Simulation summary

When SnSiO4 (space group C2) is calculated with GGA-PBE, the mass per unit volume is 3.166 g cm⁻³, the mean nearest-neighbour distance is 1.771 angstrom, the a-axis lattice constant is 9.166 angstrom, the b is 5.265 angstrom, the cell parameter along the c axis is 9.167 angstrom and the angle β between the conventional lattice vectors a and c is 91.72 deg. When Al3Ga5N3Sb5 (space group P3m1, #156) is calculated with DFT-LDA, the mass per unit volume is 5.355 g cm⁻³, the mean nearest-neighbour distance is 2.249 angstrom, the a-axis lattice constant is 3.889 angstrom, the cell parameter along the c axis is 25.57 angstrom and the mean Sb–neighbor distance (4 nearest neighbors) is 2.564 angstrom. When HfMgO6SnZn (space group R3, #146) is calculated with GGA-PBEsol, the mass per unit volume is 7.085 g cm⁻³, the mean nearest-neighbour distance is 2.014 angstrom, the a-axis lattice constant is 5.250 angstrom, the cell parameter along the c axis is 14.22 angstrom, the mean Zn–neighbor distance (3 nearest neighbors) is 1.998 angstrom and the mean Mg–neighbor distance (3 nearest neighbors) is 2.029 angstrom. When CdMg2O12Sn4Zn (space group Pm, #6) is calculated with GGA-PBE, the mass per unit volume is 6.306 g cm⁻³, the mean nearest-neighbour distance is 2.067 angstrom, the a-axis lattice constant is 5.402 angstrom, the b is 7.928 angstrom, the cell parameter along the c axis is 5.493 angstrom and the angle β between the conventional lattice vectors a and c is 90.61 deg.